According to DD-r2SCAN, a vacancy–tin defect pair (V_Ga–Sn_Ga) in InGaZnO₄ (IGZO) in P2/m (with its cations ordered, net spin 1 μB at charge +1 and 2 μB at charge 0, in a metastable form at charge +1) (remark: may be a broken-symmetry spin state; one charge is never the lowest (negative U); the spin is unsure; the carrier's state changes on the way, so the curve is extrapolated; such barriers missed their lab check, and real ones can be far lower) has a ΔEb for e⁻ capture (Marcus), initial charge state +1 of 0.56 eV.
At the HSE06+D3(BJ) level, interstitial O near the interface of amorphous Al2O3 on monolayer MoS2 (2.1 Å into the amorphous Al2O3 from interface 1, bonded to 1 Al + 1 O at charge +2, bonded to 2 Al + 1 H at charge -2) (remark: one site in one model; a metastable level; the defect moves or rebonds away from this site; this method missed its lab check) shows a trap energy above the valence band of 1L MoS₂, 0/-1 transition of 1.75 eV, a (0/-1) defect level below EC of 1L MoS₂ of 0.37 eV, a (0/-1) charge transition level above the a-Al₂O₃ VBM of 2.38 eV, a conduction band minimum of amorphous Al₂O₃ minus the (0/-1) charge transition level of 3.06 eV, a trap energy above the valence band of 1L MoS₂, -1/-2 transition of 0.56 eV and a (-1/-2) defect level below EC of 1L MoS₂ of 1.56 eV.
According to DFT-r2SCAN, a free-standing 0.71 nm thick (111) film of Ag (silver) in Fm3̄m (3 atomic layers, with 6.9 O atoms/nm² adsorbed in an ordered layer on the top face) (remark: this method missed its lab check on elements' work functions; magnetic here, unlike the bulk, perhaps spuriously) has a mean work function φ (upper and lower surfaces) of 5.49 eV.
According to HSE06 ΔSCF on r2SCAN geometries, a hydrogen–nitrogen defect pair (Hᵢ–N_P) in zinc blende gallium phosphide (charge -1, atom: P with 4 Ga at 2.33 to 2.41 Å, 2.8 Å from the defect) (remark: such values missed their lab check, which had only other elements; one k-point can split like atoms by about 0.3 eV) has a change in phosphorus 2p binding energy from its perfect-crystal value of -0.48 eV.
According to r2SCAN+rVV10, one strontium atom on an unsupported InSe monolayer with one selenium vacancy on the upper side (where it lands from above) (remark: this method missed its lab check) has an out-of-plane position relative to the sheet center plane of 3.85 angstrom.
At the BEEF-vdW on rev-vdW-DF2 geometries level, an ordered monolayer of the sulfonic acid C8H18O3S (R-SO3H → RSO3* + ½ H2, R = octyl) on bare TiN(100) (4.48 molecules per nm², 2 per cell) (remark: not checked against measurements) shows a monolayer formation energy per molecule from the uncoated substrate and the vapor (negative values favorable) of -2.75 eV and a substrate work function before coating of 3.14 eV.
According to rev-vdW-DF2, the band of the antisymmetric C-H stretch of CH2 bonded to C and Ga (mixed with the antisymmetric C-H stretch of CH3 bonded to C; one mode per cell) at the reacting site after the step O-H* + GaEt3 → O-GaEt2* + C2H6 on hydroxyl-terminated monoclinic HfO₂(1̄11) with 2.3 terminal and 2.3 bridged OH per nm² (1.3 nm² cell) (remark: not checked against measurements; the product may have lower forms) has an IR band intensity per simulation cell (electric field along the surface normal) of 3.8 km/mol.
At the HSE06 on r2SCAN geometries level, an O atom (bonded to 2 In and 2 Zn; 3.44 Å from the defect) at interstitial H (charge +1; as a hydroxyl; nearest metals Zn at 2.5 Å, Zn at 2.5 Å, Zn at 2.5 Å, In at 2.7 Å and In at 2.8 Å) in non-crystalline In-Zn oxide of metal composition In:Zn = 1:1 (remark: such values missed their lab check; a learned potential made the glass; includes a lasting rearrangement of the glass) shows a ¹⁷O C_Q of 2.19 MHz.
According to r2SCAN+rVV10 with spin–orbit coupling, hydrogen ad-atom on a free-standing WSi₂N₄ sheet one layer thick (remark: such values missed their lab check) has a (1+/1-) transition level above the valence band of 0.79 eV, a (1+/1-) transition level below the conduction band of 1.44 eV and an ε(+1/-1) vs. vacuum of -4.43 eV.
At the r2SCAN+rVV10 level, the etch step (*O)Si(OH)3 + H2O(g) → *OH + Si(OH)4(g) (H2O breaking the last Si-O back bond; once the site has reacted with 2 H2O) on Si₂N₂O (amorphous, surface groups per nm²: 1.7 NH₂, 3.4 OH, 3.4 NH) (at the Si that starts bonded to O at 1.62, O at 1.62, O at 1.63 and O at 1.63 Å, whose 1.62 Å bond breaks, 1.18 nm² cell) (remark: its edge-sharing tetrahedra may be unusually reactive; one patch of a glass that a learned potential made; one site of one small amorphous model; the surface is metastable, as it has a lower form) shows a length of the newly formed O–H bond in the product of 0.96 angstrom.
According to LAK on r2SCAN geometries, an O atom (bonded to 3 Ga; 3.11 Å from the defect) at an O vacancy (charge 0; the missing O was bonded to 3 Ga; nearest metals Ga at 1.5 Å, Ga at 1.6 Å, Ga at 2.2 Å, Ga at 3.1 Å and Zn at 3.5 Å) in amorphous Ga-Zn oxide (Ga:Zn = 5:1) (remark: such values missed their lab check; a learned potential made the glass) has a ¹⁷O C_Q of 2.26 MHz.
According to DD-PBE0 on HSE06 geometries, rhodium replacing silicon in β-silicon carbide (3C polytype, charge -1, spin 1, about Cs symmetry, nucleus: C with 3 Si at 1.84 to 1.87 Å and 1 Rh at 2.02 Å, 2.02 Å from the atom with the most spin, the lower in isotropic coupling's size of 2 such) (remark: the ground state is unsure) has an isotropic ¹³C hyperfine coupling constant of 0.67 MHz, a dipolar ¹³C hyperfine coupling constant T (A∥ = a_iso + 2T) of 4.04 MHz and a Voronoi spin population of the atom of 0.105 electrons.
According to harmonic transition-state theory on r2SCAN+rVV10//rev-vdW-DF2, *MoO₂I₂ → *MoOI₂ + *O on CH₃*-precovered Mo(321), 7.2 CH₃* nm⁻² (1.11 nm² cell) (remark: the same calculation in rev-vdW-DF2 missed its lab check on clean surfaces' barriers; the saddle has no imaginary mode on a rigid slab; the layer rearranges into a higher form than its reference, and a lower one may exist; the search may have missed a lower arrangement of the layer; may be too fast, as any rise to the separated fragments isn't counted) has a log10 of the reactive sticking coefficient at 300 °C, neglecting site blocking by the layer of 0.0.
At the DFT-r2SCAN level, an additional Cl atom in a-Ir₄₅Ta₅₅ (mean over cells, without zero-point energy) (remark: not checked against measurements; the glass itself settled at a site, which makes this unsure; a most stable site has a host atom moved to another place, and a lower one may have been missed; an unconverged hop may be higher; a site's energy may be too low, if the glass itself settled; for H in metallic glasses such barriers are mostly above the measured ones; a learned potential made the glass) shows an energy barrier to diffusion E_diff of 2.73 eV.
At the DFT-r2SCAN level, a silicon–silicon defect pair (Si_Zr–Si_Zr) in monoclinic zirconia in P2₁/c (charge +1, C1 symmetry, local vibrational mode: the 3rd highest of 3, mainly a stretch of O-Si) (remark: its lab check passed, but had no case like this) shows a harmonic frequency of 869 1/cm, a harmonic mode frequency ω (72-site supercell, Brillouin zone sampled at one point) of 869 1/cm, a harmonic vibrational frequency ω after ²⁸Si-to-³⁰Si isotopic substitution of the defect's two Si atoms of 866 1/cm and a harmonic vibrational frequency with ¹⁸O substituted for ¹⁶O at an O site 1.66 Å from the defect Si atom of 841 1/cm.
At the B2GP-PLYP-D3(BJ)//ωB97X-D3(BJ) level, the gas-phase ion-pair formation e⁻ + Rh(iPr-amd)(C2H4) → Rh(iPr-amd)⁻ + C2H4⁺ + e⁻ (iPr-amd: N,N'-diisopropylacetamidinato) (remark: not checked against measurements; a ground state's spin is unsure) shows a 0 K thermochemical threshold energy of 12.06 eV.
According to r2SCAN+rVV10, tetragonal (P42/nmc) HfO₂ co-doped with 9.38 at.% Al and 9.38 at.% P (cation basis) (stress-free, one quasi-random Hf26Al3P3O64 cell) (remark: not checked against measurements; the tetragonal cell is distorted, and is tetragonal only on average; the cell is held, and may deform if free) has an orientationally averaged ε∞ of 4.43.
According to ωB97X-D3(BJ), the reactant complex of the gas-phase protolysis WHCp2Cl + HCl → WCp2Cl2 + H2 (singlet) has an interatomic distance R(W-H) for the bond cleaved during the reaction of 1.69 angstrom, a Mayer bond order of the reaction's scissile W–H bond of 0.89, an interatomic distance R(H-Cl) for the bond cleaved during the reaction of 1.31 angstrom, a Mayer bond order of the reaction's scissile H–Cl bond of 0.89, a distance between the W and Cl atoms that become bonded in the reaction of 4.38 angstrom and a MBO of the W–Cl bond that forms in the reaction of 0.03.
According to DFT-HSE06, manganese replacing magnesium in MgO (magnesium oxide) in Fm3̄m (net spin 3 μB at charge +2 and 4 μB at charge +1) has a ΔQ (+2/+1) of 1.64 amu^½ Å and a largest single-atom relaxation between charge states +2 and +1 of 0.24 angstrom.
According to HSE06 on r2SCAN geometries, a Ga atom (bonded to 5 O at 1.87 to 2.34 Å) in non-crystalline In-Ga oxide of metal composition In:Ga = 1:2 (defect-free, quenched sample 5) (remark: such values missed their lab check; a learned potential made the glass) has a ⁷¹Ga quadrupolar coupling constant C_Q of -13.8 MHz.
According to r2SCAN+rVV10, the reaction Ga(C2H5)2* → GaC2H5* + H* + C2H4(g) (β-hydride elimination; the group's β H atom goes to a surface Ge atom that is three or more bonds from its site) at the two atoms of one dimer (Ge-Ga(C2H5)2 and Ge-H) on otherwise clean Si(001)-2×1, with its top layer of Ge (2.36 nm² cell) (remark: not checked against measurements; the surface rearranged as it relaxed) has a barrier height ΔE‡ of 0.75 eV and a reverse energy barrier from the product state before desorption of 0.64 eV.
According to DFT-r2SCAN, the 108 O atoms in non-crystalline In-Ga oxide of metal composition In:Ga = 2:1 (defect-free, quenched sample 3) (remark: such values missed their lab check; a learned potential made the glass) has a ¹⁷O C_Q magnitude averaged over all sites of 3.56 MHz, a magnitude of the ¹⁷O quadrupole coupling constant C_Q averaged over the 52 atoms with 3 metal nearest neighbors of 4.76 MHz and a magnitude of the ¹⁷O quadrupole coupling constant C_Q averaged over the 54 atoms with 4 metal nearest neighbors of 2.46 MHz.
According to TASK, N on O's site with added F near the interface of amorphous HfO2 on amorphous In2O3 (2.3 Å into the amorphous In2O3 from interface 1) (remark: one site in one model; the glass itself may hold the carrier; includes a wider rearrangement of the stack; an unsure charge correction; the same calculation in HSE06 missed its lab check) has a (+6/+4) charge transition level above the a-In₂O₃ VBM of 0.25 eV.
According to BEEF-vdW on rescaled rev-vdW-DF2 geometries, atomic F on the Ru/Si-terminated CsCl-type RuSi(110) surface (1.4 F atoms/nm², most stable site) (remark: the same calculation in rev-vdW-DF2 missed its lab check on pure metals) has an adsorption energy of F from gaseous HF with release of ½ H₂(g), negative for exothermic adsorption of -0.89 eV.
At the level of a collision-limit estimate on r2SCAN-D4//PBE0-D3(BJ), the gas-phase reaction Mn(SiH3)(CO)5 → Mn(CO)5 + SiH3 (remark: not checked against measurements) shows an upper-bound log10 k(p→∞) at 200 °C, with k in s⁻¹ of -8.1, an upper-bound log10 k(p→∞) at 300 °C, with k in s⁻¹ of -3.4 and an upper-bound log10 k(p→∞) at 400 °C, with k in s⁻¹ of -0.2.
According to RPBE//r2SCAN+rVV10, the etch step HBr(g) → Br (on 1 Si) + H (on 1 N) (HBr splitting its H-Br bond, starting over Si and N) on β-Si₃N₄(101̄0) surface without terminating groups (1.32 nm² cell) (remark: not checked against measurements; other bonds change too) has an energy change for the same dissociation from isolated reactants to the lowest-energy product found, in any bonding arrangement of -3.60 eV.
According to DFT-HSE06, W on Hf's site next to interstitial H in HfZrO4 in Pc (net spin 1 μB at charge +2 and 2 μB at charge +1, in a metastable form at charge +1) (remark: the pair isn't bound at some charges; the host also self-traps holes; such barriers missed their lab check, and real ones can be far lower) has a Marcus barrier for valence-band hole capture by the +1 charge state of 1.50 eV.
At the transition-state theory on r2SCAN+rVV10 level, the reaction Se-Se + HBr → Se-Br + H-Se of one molecule with one Se-Se bond in GeSe₂ with an amorphous structure (at one 2.34 Å bond picked for a low transition state and for a low product, with the attacked Se bonded to 1 Se and 1 Ge, and the leaving Se to 1 Se and 1 Ge at an angle of 101° to the bond) (remark: not checked against measurements; a learned potential made the glass; other bonds change too; the highest of 2 saddles; no tunnelling or back reaction) shows a log10 of the pre-exponential factor in s⁻¹ at 25 °C, including the zero-point contribution of 13.3, a log10 of the first-order rate constant in s⁻¹ at 400 °C for a molecule adjacent to the bond of 4.7, a log10 of the pre-exponential factor in s⁻¹ at 400 °C, including the zero-point contribution of 13.2, a log10 of the first-order rate constant in s⁻¹ at 900 °C for a molecule adjacent to the bond of 8.3 and a log10 of the pre-exponential factor in s⁻¹ at 900 °C, including the zero-point contribution of 13.2.
According to PBEsol on HSE06 geometries, a magnesium interstitial defect in diamond cubic silicon (charge +1, spin 1/2, about Td symmetry, nucleus: Si with 4 Si at 2.35 to 2.36 Å, 9.74 Å from the atom with the most spin, mean of 12 alike) (remark: probably depends on the cell's size; sensitive to the k-mesh) has a Voronoi spin population of the atom of 0.005 electrons.
According to DFT-r2SCAN, O trapped at a vacancy of C in W₂C (ditungsten carbide) in P3̄1m (the lowest of the inequivalent C sites, O next to 4 W and 2 C, including the vacancy's formation, O taken from H2O with release of H2, removed C referred to the pure element) (remark: not checked against measurements) has an energy of solution ΔE_sol (ZPE not included) of 1.38 eV and a solution energy E_sol including zero-point energy of 1.19 eV.
At the r2SCAN+rVV10 level, the etch step (*Ge)GeF3 → *GeF + GeF2(g) (GeF2 leaving; once the site has reacted with 2 HF) on Ge(110), with one H on each top Ge atom (1.36 nm² cell) (remark: this method missed its lab check on barriers) shows a forward barrier height ΔE‡ of 0.75 eV.
According to transition-state theory on RPBE//r2SCAN+rVV10, the reaction NH2N(CH3)2(g) → NH2* + N(CH3)2* (dissociative adsorption; NH2 goes to the N rest atom and N(CH3)2 to the Ga adatom) at an adatom and the nearest rest atom (bare Ga and bare N) on clean GaN(0001̄) with a 2×2 Ga-adatom reconstruction (1.05 nm² cell) (remark: r2SCAN+rVV10 missed its lab check on barriers) has a log10 of the reaction rate per free site in s⁻¹ from the gas at 1 Torr and 700 °C of -1.3, a log10 of the reaction rate per free site in s⁻¹ from the gas at 1 Torr and 900 °C of -0.9, a log10 of the reaction rate per free site in s⁻¹ from the gas at 1 Torr and 1100 °C of -0.5, a log10 of the surface reaction rate constant in s⁻¹, starting from the adsorbed state, at 700 °C of 5.9, a log10 of the surface reaction rate constant in s⁻¹, starting from the adsorbed state, at 900 °C of 7.1 and a log10 of the surface reaction rate constant in s⁻¹, starting from the adsorbed state, at 1100 °C of 7.9.